Computed values

A Ni substitutional on Mg in orthorhombic ordered Mg0.5Zn0.5O [No. 26] (an ordered alloy) was studied in r2SCAN with HSE06 band edges (remark: this method missed its lab check on levels), where its ZPL energy for electron capture by the +1 charge state equals 1.96 eV, its reorganization energy for electron capture by the q = +1 defect equals 0.84 eV, its mean phonon energy E_ph for capture of an electron by the +1 charge state equals 69 meV, its S (Huang–Rhys, lower bound) for e⁻ capture at q = +1 equals 12.1, its classical electron capture barrier ΔE_b (initial charge +1) equals 0.37 eV and its luminescence band width at 300 K for capture of an electron by the defect with charge +1 equals 0.61 eV.
Within rev-vdW-DF2, Mn 4-mer on clean Si(100) reconstructed p(2×2) with buckled dimers (lowest form found, unreacted with the surface) (remark: the same calculation in r2SCAN+rVV10 missed its lab check; the intact adatom is only metastable; its magnetic state differs between methods; the flat form isn't level) is found to have an energy gain per atom on clustering of isolated adatoms (positive if clustering is favourable) of 0.28 eV.